wurtzite zinc(II) sulfide (P6<sub>3</sub>mc), +1.5% biaxial strain in the (0001) plane by rSCAN => calculated smallest direct gap 2.728 eV [experimental value: unstrained ZnS (2H, P63mc): band gap 3.91 eV (2 K, gap at Gamma)]